{"compound": "beta-NaFeO2-type lithium indium diselenide", "system": "V_Se, position 4a, x/a = 0.08, y/b = 0.63, z/c = 0.38", "method": "HSE06 hybrid DFT", "transition level ε(0/+2) measured from the VBM [eV]": 1.08, "transition level ε(0/+2) measured down from the CBM [eV]": 1.57}
{"compound": "B4 zinc oxide", "system": "V_Zn-V_O complex", "method": "HSE06 hybrid DFT", "remark": "at or just beyond a band edge in HSE06", "transition level ε(−2/0) measured from the VBM [eV]": 2.60, "transition level ε(−2/0) measured down from the CBM [eV]": -0.07}
{"compound": "4H-silicon carbide", "system": "V_C-Ti_Si complex", "method": "r2SCAN meta-GGA", "transition level ε(+1/+2) measured from the VBM [eV]": 0.48, "transition level ε(0/+1) measured from the VBM [eV]": 1.00, "transition level ε(−1/0) measured from the VBM [eV]": 1.55, "transition level ε(−2/−1) measured from the VBM [eV]": 2.09}
{"compound": "SrSc2F8", "space_group": "C2/m", "system": "F_i", "method": "HSE06 hybrid DFT", "transition level ε(0/+1) measured from the VBM [eV]": 0.80, "transition level ε(0/+1) measured down from the CBM [eV]": 7.30, "transition level ε(−1/0) measured from the VBM [eV]": 2.01, "transition level ε(−1/0) measured down from the CBM [eV]": 6.09}
{"compound": "Ba2LaSbO6", "space_group": "R-3", "system": "La_Ba", "method": "DD-RSH-CAM", "transition level ε(−1/+1) measured from the VBM [eV]": 5.46, "transition level ε(−1/+1) measured down from the CBM [eV]": 1.78}
{"compound": "Ag2HgGeS4", "space_group": "I-42m", "system": "Cr_Ge", "method": "HSE06 hybrid DFT", "transition level ε(−1/0) measured from the VBM [eV]": 0.99, "transition level ε(−1/0) measured down from the CBM [eV]": 0.24}
{"compound": "quartz (silica)", "space_group": "P3221", "system": "O_i-C_Si complex", "method": "r2SCAN meta-GGA", "transition level ε(0/+1) measured from the VBM [eV]": 0.94}
{"compound": "rock-salt SrSe", "space_group": "Fm-3m", "system": "interstitial Se", "method": "r2SCAN+rVV10 with HSE06 band edges", "transition level ε(+1/+2) measured from the VBM [eV]": 0.15, "transition level ε(+1/+2) measured down from the CBM [eV]": 2.91, "transition level ε(0/+1) measured from the VBM [eV]": 0.36, "transition level ε(0/+1) measured down from the CBM [eV]": 2.70, "transition level ε(−2/0) measured from the VBM [eV]": 2.98, "transition level ε(−2/0) measured down from the CBM [eV]": 0.09}
{"compound": "C12H16CaK2N12O16", "space_group": "C2/m", "system": "La_Ca", "method": "HSE06 hybrid DFT", "remark": "further charges may be stable", "transition level ε(0/+1) measured from the VBM [eV]": 5.49, "transition level ε(0/+1) measured down from the CBM [eV]": 0.71}
{"compound": "monoclinic hafnium oxide", "system": "Li_i-S_O complex", "method": "HSE06 hybrid DFT", "remark": "S_O–Li_i(+7) may not be converged; S_O–Li_i(+5) may not be converged; the host may rearrange around S_O–Li_i(+7); a level of S_O–Li_i may be missing", "transition level ε(+5/+7) measured from the VBM [eV]": 0.68, "transition level ε(+5/+7) measured down from the CBM [eV]": 5.00}
{"compound": "silver copper sulfide", "space_group": "Cmcm", "system": "S_i", "method": "DD-RSH-CAM", "remark": "further charges may be stable", "transition level ε(−2/0) measured from the VBM [eV]": 1.18, "transition level ε(−2/0) measured down from the CBM [eV]": 0.01}
{"compound": "reidite (zirconium silicate)", "system": "N_O", "method": "HSE06 hybrid DFT", "transition level ε(−1/0) measured from the VBM [eV]": 2.48, "transition level ε(−1/0) measured down from the CBM [eV]": 3.50}